DFT results

* Ge2 La1 Pd2 Zr1 (space group P$\bar{3}$m1): DFT-PBEsol (remark: without LO-TO splitting) ω$_{max}$(Γ) 221 1/cm
* In2 S4 Te1 (space group C2/m), -1.5% (001) biaxial strain: rVV10 (remark: without LO-TO splitting) ω$_{max}$(Γ) 329 1/cm
* Cu2HgTiSe2Te2 (space group Fmm2): DFT-r2SCAN (remark: without LO-TO splitting) ω$_{max}$(Γ) 313 1/cm
* ordered CdSe$_{0.5}$Te$_{0.5}$ (space group I$\bar{4}$2d), at 2 GPa: bond-order (force field) (remark: without LO-TO splitting) ω$_{max}$(Γ) 236 1/cm
* B4 In1 N1 P4 (space group R3m): DFT-r2SCAN (remark: without LO-TO splitting) ω$_{max}$(Γ) 962 1/cm
* Cs3 H4 K1 Pt2 (space group P$\bar{4}$m2): PET-OMAD-S (machine-learned potential) (remark: without LO-TO splitting) ω$_{max}$(Γ) 1994 1/cm
* Ca2 Ga4 Sr1 (space group Immm), +2.4% (001) biaxial strain: DFT-r2SCAN (remark: doubtful: the k-mesh, or the interpolation on it, may be too coarse; without LO-TO splitting) ω$_{max}$(Γ) 207 1/cm
* Al2 Ca1 Se6 Zn2 (space group P1): PET-OMAD-S (machine-learned potential) (remark: without LO-TO splitting) ω$_{max}$(Γ) 374 1/cm
* La1 Mg1 Ni2 P2 (space group P$\bar{3}$m1): DFT-r2SCAN (remark: without LO-TO splitting) ω$_{max}$(Γ) 311 1/cm
* Cr3Ge (space group Pm-3n), -3% biaxial strain in the (001) plane, other dimensions held: DFT-r2SCAN (remark: without LO-TO splitting) ω$_{max}$(Γ) 381 1/cm
* S1 Se1 Te2 Zn4 (space group P3m1): MACE-MPA-0 (machine-learned potential) (remark: without LO-TO splitting) ω$_{max}$(Γ) 279 1/cm
* Ag2BiGaO4 (space group P-3m1): DFT-r2SCAN (remark: without LO-TO splitting) ω$_{max}$(Γ) 635 1/cm